When PtWSe2Te2 (space group Pm, No. 6) is calculated with r2SCAN+rVV10, the E_f is -0.20 eV/atom. When cubic PbTiO3 (space group Pm-3m, No. 221) (optimization started from an orthorhombic Pmmm cell) is calculated with GGA-PBE (remark: doubtful: it includes the strain energy of another functional's geometry), the relative energy vs. the P4mm polymorph is 25.97 meV/atom. When SnSi2Ge3 (space group I-4m2, No. 119) is calculated with GGA-PBEsol, the relative energy E_rel (reference: C222 ordering) is 3.199 meV/atom. We ran revPBE on β-quartz SiO2 (remark: doubtful: it includes the strain energy of another functional's geometry) and found that its relative energy vs. the Ima2 polymorph is -9.95 meV/atom.